PET-MAD-S 1.6 (machine-learned potential) predicts that Ti₂HfCN₂ (I4/mmm) has a lowest zone-centre optic mode frequency (negative when imaginary) of 162.1 cm⁻¹. MACE-MPA-0 (machine-learned potential) gives ordered BaHg₀.₅Zn₀.₅O₂ (P4/mmm) ((001) in-plane biaxial strain of +2%) a lowest zone-centre optic mode frequency (negative when imaginary) of 38.62 cm⁻¹. PET-OMat-S (machine-learned potential) gives NbTiSi₂ (Pmmm) a lowest zone-centre optic mode frequency (negative when imaginary) of -90.33 cm⁻¹. GGA-PBE gives LiIrAl₂ (Fm3̄m) (using the LiIrGa₂ cell parameters) a lowest zone-centre optic mode frequency (negative when imaginary) of 186.9 cm⁻¹. PET-OMAD-S (machine-learned potential) gives wurtzite InAs ((0001) in-plane biaxial strain of -1.5%) a lowest zone-centre optic mode frequency (negative when imaginary) of 37.15 cm⁻¹. PBE+D3(BJ) predicts that RbPb₂I₅ (I4/mcm) has a lowest zone-centre optic mode frequency (negative when imaginary) of 24.51 cm⁻¹. SevenNet-l3i5 (machine-learned potential) gives Pb₄SnS₃Te₂ (I4mm) a lowest zone-centre optic mode frequency (negative when imaginary) of -113.5 cm⁻¹. PET-OMAD-S (machine-learned potential) gives orthorhombic PtSi (Pnma) ((001) in-plane biaxial strain of +1%) a lowest zone-centre optic mode frequency (negative when imaginary) of -28.44 cm⁻¹.